BaYMn₂O₅ (P4/nmm, No. 129) by r2SCAN+U -> permittivity at 633 nm (ε1) 3.7, permittivity at 633 nm (ε2) 0.57
Ti₃VAl₂C₂ (P3m1, No. 156) by DFT-r2SCAN -> nearest neighbours (V–C) 2.04 Å, nearest neighbours (Ti–C) 2.09 Å, nearest neighbours (V–Al) 2.76 Å, nearest neighbours (Ti–Al) 2.86 Å